DFT results

crystal & space group & system & functional & remark & surface energy σ [J m-2] \\
\hline
RhPt (110) & P4/mmm & 9.6 Å film & DFT (PBE) & doubtful: it includes the strain energy of another functional's geometry & 2.17 \\